Task: estimate the r²SCAN+D3(BJ) result for monoclinic CdBaB2O5 (C2).
Answer: average electron effective mass 0.55 m₀

Q: What does rVV10 give for trigonal ZrP2O6F2 (P-3m1)?
A: The calculated minimum vertical band gap is 4.106 eV.

Q: What does DFT (r2SCAN) give for tetragonal Ba4H4At3Cl (I4mm)?
A: The calculated bandgap energy is 3.40 eV.

Task: estimate the r²SCAN+D3(BJ) result for HfNb2S6 (P-31m).
Answer: lattice parameter a 5.970 Å, c-axis lattice parameter 5.874 Å, volumetric mass density 5.098 g/cc and average nearest-neighbour interatomic distance 2.487 Å

Q: What does DFT (r2SCAN) give for tetragonal Pt2Mn3 (P4/mmm) (+1% uniaxial deformation along [100]) (remark: not the ground state)?
A: The DOS near EF (about ±0.2 eV) is 0.365 states/eV per atom, the degree of spin polarisation around EF is -33.94 % and the maximum site-projected spin moment is 4.192 μB.

Task: estimate the DFT (r2SCAN) result for tetragonal ordered Mg0.2Hg0.8S0.2Te0.8 (I-4m2) (4.5 GPa).
Answer: relative volume variation -8.322 %

Q: What does hybrid DFT (HSE06) give for tetragonal Tl2MgSiTe4 (I-42m) (-1.5% uniaxial deformation along [100])?
A: The calculated minimum vertical band gap is 1.146 eV, the E_strained − E_unstrained is 0.567 meV atom⁻¹ and the applied uniaxial stress (σ > 0 for tension) is -0.380 GPa.

Task: estimate the LAK result for triclinic In2AgLiSeS3 (P1) (remark: doubtful: it includes the strain energy of another functional's geometry).
Answer: E_mix (ref. LiAgIn2S4 and LiAgIn2Se4, both I-4) 3.559 meV atom⁻¹

Task: estimate the hybrid DFT (HSE06) result for rhombohedral CuBaGe2 (R-3m).
Answer: Fermi-surface average of vF 7.182 10⁵ m/s

Task: estimate the TASK result for cubic KRbS (F-43m).
Answer: average electron effective mass 0.44 m₀

Task: estimate the DFT-PBEsol result for Mg4Pt3AuGa2 (C2).
Answer: DOS near EF (about ±0.2 eV) 0.321 states/eV per atom

Q: What does hybrid DFT (HSE06) give for Ti3Mo2Al (P4/mmm)?
A: The volume per atom is 15.9 Å³ per atom.